PBEsol ΔSCF on r2SCAN+rVV10 geometries predicts that a C atom (bonded to H, O and C) of intact adsorbed MeCHO on Ru(0001), with a quarter layer of O in hcp hollows (2×2) (coverage 0.99 per nm²) has a core-level C 1s binding energy (from the Fermi level, calibrated to one measured line) of 285.53 eV.
HSE06 on r2SCAN geometries predicts that a Ga atom (bonded to 4 O; 2.80 Å from the defect) at an O vacancy holding two H (charge +2; as one H on metal and a hydroxyl; the missing O was bonded to 3 Ga; nearest metals Ga at 1.6 Å, Ga at 2.0 Å, Ga at 2.3 Å, Zn at 3.1 Å and Ga at 3.2 Å) in amorphous gallium zinc oxide with an atomic Ga:Zn ratio of 2:1 (remark: such values missed their lab check; a learned potential made the glass) has a quadrupole coupling C_Q of ⁷¹Ga of -10.0 MHz.
HISS + one-dimensional multiphonon theory with HSE06 coupling predicts that sulfur at the oxygen position in bixbyite In$_2$O$_3$ [Ia-3] (μ$_{tot}$(q = +1) = 1 μB, μ$_{tot}$(q = 0) = 0 μB) (remark: one charge is never the lowest (negative U); the host also self-traps holes; from an extrapolated curve; such values missed their lab check badly, and real capture can be far faster) has a direct multiphonon capture cross-section at 300 K (hole capture at charge 0) of 7.4e-16 cm².
HSE06 on r2SCAN geometries gives a Zn atom (bonded to 4 O; 3.79 Å from the defect) at interstitial H (charge +1; as a hydroxyl; nearest metals Zn at 2.4 Å, Zn at 2.5 Å, Zn at 2.5 Å, In at 2.7 Å and Ga at 2.9 Å) in amorphous-phase InGaZnO$_4$ (remark: such values missed their lab check; a learned potential made the glass; the sign means little, as η is near 1) a quadrupole coupling C_Q of ⁶⁷Zn of 24.5 MHz.
ωB97M-V//ωB97X-D3(BJ) gives gaseous SnCl2(OH2) (name: aquadichlorotin) a change in the cation's energy on relaxing from the neutral's geometry of -0.60 eV and a change in the anion's energy on relaxing from the neutral's geometry (the anion is in loosely held pieces) of -1.09 eV.
B2GP-PLYP-D3(BJ)//ωB97X-D3(BJ) gives the gas-phase ion-pair formation e⁻ + ZnEt2 → ZnEt⁻ + C2H5⁺ + e⁻ (remark: not checked against measurements) a thermochemical threshold energy at 0 K of 10.09 eV.
PBEsol ΔSCF on r2SCAN+rVV10 geometries gives a surface Si atom (bonded to 4 Ni and Si, and to O of the adsorbate; 0.1 Å above the adsorbate-free surface's top heavy atom) beside intact adsorbed O2 on clean NiSi(010) surface (indexed in Pnma with b as the shortest axis) (areal coverage of 0.89 per square nanometer) (remark: its lab check passed, but had no case like this; the thin slab distorts; the surface is metastable, as it has a lower form; at best metastable, as a reacted form is lower) a core-level Si 2p3/2 binding energy (from the Fermi level, calibrated to one measured line) of 99.83 eV and a core-level Si 2p3/2 binding-energy shift (relative to the substrate's own line) of 0.06 eV.
r2SCAN predicts that WSi$_2$ [I4/mmm] (C11b crystal, shear plane (011), shear direction [100], cell otherwise free to relax) has a shear modulus (at small strain) of 220 GPa.
RPBE//r2SCAN+rVV10 predicts that the reaction O-Mo(NMe2)3* → O-MoH(NMe2)2* + MeN=CH2 (β-hydride elimination; following O-H* + Mo(NMe2)4 → O-Mo(NMe2)3* + HNMe2; the grafted Mo is bonded to one O of the surface) on α-cristobalite SiO2(101) with 4.9 single silanols per nm² (1.63 nm² cell) (remark: not checked against measurements) has a reaction energy (to the adsorbed products, before desorption) of 0.80 eV.
r2SCAN predicts that a Zn atom (bonded to 4 O; 3.92 Å from the defect) at an O vacancy holding one H (charge +1; as H on metal; the missing O was bonded to 3 In and 1 Zn; nearest metals Zn at 1.7 Å, In at 2.2 Å, In at 2.5 Å, In at 2.6 Å and In at 3.4 Å) in amorphous mixed oxide of indium, gallium and zinc in the atomic proportions 3:1:2 (remark: such values missed their lab check; a learned potential made the glass; includes a lasting rearrangement of the glass) has a quadrupole coupling C_Q of ⁶⁷Zn of -14.3 MHz and a field-gradient asymmetry η of 0.81.
optB88-vdW//rev-vdW-DF2 predicts that the reaction CHCHCH* → CHCHC* + H* on Rh(211) (remark: not checked against measurements) has a reaction energy (each species adsorbed separately) of -0.47 eV.
PBE0-D3(BJ)/SMD//B3LYP-D4 gives the oxidative attack of aqueous H$_2$O$_2$, together with NH$_3$, on the Ge–Si bond of the SiGe model cluster GeH$_2$(SiH$_3$)-SiH$_3$ (3 extra waters included explicitly, relative to the preassociated etchant at 1 M, multistep oxidation path) (remark: this method missed its lab check; the vibrations don't confirm a saddle) a Gibbs energy of the third transition state relative to the separated reactants (Ge-O forms, O-O breaks and 2 H transfers, 25 °C) of 85.0 kJ/mol.
PBEsol gives wurtzite Al0.67Sc0.33N with Ga on 50% of the cation sites (stress-free, one quasi-random Ga24Sc16Al8N48 cell, uniform polarization reversal through the layered hexagonal structure) (remark: not checked against measurements) a switching barrier of 158.3 meV per formula unit and an energy of the reversed state relative to the start, with the dopants left in place of 0.6 meV per formula unit.
HSE06 ΔSCF on r2SCAN geometries predicts that a Ga atom (neighbours O at 1.80, 1.85, 1.88 and 1.89 Å; nearest metal In at 2.96 Å; 2.99 Å from the defect) at an O vacancy (charge +2; the missing O was bonded to 2 In and 1 Ga; nearest metals In at 2.4 Å, In at 2.5 Å, Ga at 3.0 Å, In at 3.2 Å and Ga at 3.4 Å) in amorphous indium gallium oxide with an atomic In:Ga ratio of 3:1 (remark: not checked against measurements; a learned potential made the glass; without the cell's charged background, about 0.2 eV higher per unit of positive charge) has a core-level Ga 2p binding-energy shift (relative to its element's mean in the defect-free film) of 0.17 eV.
rev-vdW-DF2 predicts that the Pt_2 cluster on α-Al$_2$O$_3$(0001) hydroxylated with 15.3 bridging OH per nm² (lowest-energy structure found, unreacted with the surface) (remark: the same calculation in r2SCAN+rVV10 missed its lab check) has a binding energy per atom against isolated adatoms (positive if bound) of 0.81 eV, an energy to detach one atom as an isolated adatom of 1.63 eV and an energy per atom relative to the bulk metal of 3.05 eV.
RPBE predicts that the hop of a host Al atom into an adjacent Al vacancy in Al$_5$W [P6$_3$22] (Al(6g) → equivalent site, jump length 2.79 Å, fractional displacement (0.33, 0.66, 0)) (remark: not checked against measurements) has an energy barrier of 0.55 eV.
HSE06-D3(BJ)//r2SCAN+rVV10 gives the reaction B2H6(g) → BH3* + BH3(g) (dissociative adsorption) at two neighbouring top atoms (bare Si and bare Si) on otherwise H-terminated Si(111) (lateral cell area of 1.15 nm²) (remark: r2SCAN+rVV10 missed its lab check on barriers; a lower path may exist; the products lie above the transition state; the saddle covers only part of the step) an activation barrier (from the adsorbed state) of 0.45 eV, a transition-state energy (relative to the separated reactants) of 0.09 eV and an overall barrier (largest rise from any state to a later one, desorption included) of 1.25 eV.
r2SCAN+rVV10 predicts that a Cl atom (bonded to Si of the surface) of reacted HCl (split into Cl (on Si) and H (on N)) on clean (0001) surface of β-Si$_3$N$_4$ (areal coverage of 0.67 per square nanometer) (remark: the surface is metastable, as it has a lower form; other products may be lower) has a bond length Cl-Si (to the surface) of 2.02 Å and a height above the adsorbate-free surface's top heavy atom of 1.6 Å.
r2SCAN-D4//ωB97X-D3(BJ) gives the gas-phase dissociative ionization e⁻ + MoOI2 → MoI2⁺ + O + 2 e⁻ (remark: not checked against measurements) a thermochemical threshold energy at 0 K of 14.69 eV.
transition-state theory on HSE06-D3(BJ)//r2SCAN+rVV10 predicts that the reaction SiHCl3(g) → SiHCl2* + Cl* (dissociative adsorption; the two halves go to the two atoms of one dimer) at whichever two nearby dimer atoms give the lowest path (bare Ge and bare Ge) on clean Ge-terminated Si(001)-(2×1) (lateral cell area of 2.36 nm²) (remark: r2SCAN+rVV10 missed its lab check on barriers) has a log10 of the rate of crossing the barrier in s⁻¹ (from the gas at 1 Torr, per free site, 400 °C) of 1.7, a log10 of the rate of crossing the barrier in s⁻¹ (from the gas at 1 Torr, per free site, 600 °C) of 1.6, a log10 of the rate of crossing the barrier in s⁻¹ (from the gas at 1 Torr, per free site, 800 °C) of 1.6, a log10 of the rate of crossing the barrier in s⁻¹ (from the gas at 1 Torr, per free site, 1000 °C) of 1.6, a log10 of the rate constant of crossing the barrier in s⁻¹ (from the adsorbed state, 400 °C) of 9.0 and a log10 of the rate constant of crossing the barrier in s⁻¹ (from the adsorbed state, 600 °C) of 9.6.
LAK on r2SCAN geometries predicts that an O atom (bonded to 2 In and 1 Ga; to 1 In, 1 Ga and 2 Zn without the defect; 3.30 Å from the defect) at an O vacancy (charge 0; the missing O was bonded to 1 In, 1 Ga and 2 Zn; nearest metals Ga at 1.5 Å, In at 2.0 Å, Zn at 2.1 Å, Zn at 2.8 Å and Zn at 2.9 Å) in amorphous mixed oxide of indium, gallium and zinc in the atomic proportions 5:1:6 (remark: such values missed their lab check; a learned potential made the glass) has a quadrupole coupling C_Q of ¹⁷O of 5.51 MHz.
r2SCAN+rVV10 gives an unsupported 8-cation-layer ZrO$_2$ (-101) slab cleaved from the monoclinic P21/c phase (+1.5% equibiaxial strain, adsorbate-free) (remark: the same calculation in HSE06 missed its lab check; the k-mesh can miss a band edge) an ionisation energy (from the bulk band edge, mean of both faces) of 6.61 eV.
PBE0-D3(BJ) gives gaseous Al(OH)2 a dipole moment of 2.29 D, a HOMO energy of -5.98 eV, a calculated HOMO-LUMO gap of 3.40 eV, a zero-point energy of 69.7 kJ/mol, a standard entropy at 298 K of 281 J/(mol K) and a harmonic wavenumber of the strongest infrared band of 643 cm-1.
r2SCAN+rVV10 gives N$_2$O adsorbate on a clean InP(110) substrate (undissociated, 0.68 molecules/nm²) (remark: this method missed its lab check; at best metastable, as a reacted form is lower in r2SCAN+rVV10) an adsorption energy (negative if bound) of -0.39 eV.
r2SCAN+rVV10 predicts that 5-atom ruthenium cluster on the (111) surface of iridium (lowest-energy structure found, unreacted with the surface) (remark: this method missed its lab check) has a binding energy per atom against isolated adatoms (positive if bound) of 0.59 eV, an energy to detach one atom as an isolated adatom of 0.92 eV, an energy per atom relative to the bulk metal of 1.13 eV, a binding energy per atom against free atoms (positive if bound) of 5.54 eV and an energy to split into adsorbed clusters of 3 and 2 atoms of 1.34 eV.
ωB97M(2)//PBE0-D3(BJ) predicts that the gas-phase reaction Hf(NEtMe)4 + H2S → Hf(NEtMe)3(SH) + HNEtMe (remark: not checked against measurements) has a reaction enthalpy at 298 K of -43.4 kJ/mol.
r2SCAN-D4//ωB97X-D3(BJ) predicts that the gas-phase ion-pair formation e⁻ + CHI2 → CI2⁺ + H⁻ + e⁻ (remark: not checked against measurements) has a thermochemical threshold energy at 0 K of 11.18 eV.
G0W0@r2SCAN + r2SCAN+rVV10 relaxation energies predicts that Er on Mo's site in 2H-MoS2 [P63/mmc] (remark: a charge may not be stable; an unsure finite-size correction; a doubtful quasiparticle; not converged with the cell's size; not checked against measurements; 4f levels left out) has a transition level above valence band (-2/-3) of 1.48 eV.
r2SCAN predicts that Pca2₁ ZrO$_2$ with La on 6.25% and Mo on 3.12% of the cation sites (fully relaxed, single Zr$_{29}$La$_2$MoO$_{64}$ SQS) (remark: not checked against measurements) has a lattice constant a of 5.341 Å, a lattice constant b of 5.117 Å and a lattice constant c of 5.138 Å.
RPBE predicts that trivalent Ge center back-bonded to two Ge atoms and one O atom near the Ge(001)/Al$_2$O$_3$ interface (0.3 Å into the Ge from interface 2, the lower (001) face of Ge against Al2O3, total charge 0, reaction: Ge• + HF → Ge-F + H) (remark: one path at one site in one model; the released atom ends up bonded, not free; the start was held apart, and is no minimum; not checked against measurements) has an energy of the initial state relative to the neutral dangling bond alone and HF in the gas of 0.71 eV.
scalar-relativistic Hartree-Fock gives an isolated pair of neutral O and Ca atoms (lowest electronic state found, spin-unrestricted) (remark: unlike r2SCAN's) a net number of unpaired spins (0.4 Å apart) of 2 and a net number of unpaired spins (0.45 Å apart) of 2.
r2SCAN-D4/SMD//B3LYP-D4 gives the hydrolysis of the Ge-Ge bond in Ge(GeH$_3$)$_3$-GeH$_3$ (a cluster model of germanium) in aqueous solution (pure water, 3 explicit water molecules added, direct reaction, no adduct formed) (remark: this method missed its lab check; no saddle was found, so a constrained structure stands in for it) a Gibbs energy of the first transition state relative to the separated reactants (Ge-O forms, Ge-Ge breaks and H transfer, 25 °C) of 183.1 kJ/mol.